Computed values

DFT (LDA) run on MgCd2Te3 in Cmc21, -2.25% uniaxial strain along [001] finished: calculated direct band gap = 1.042 eV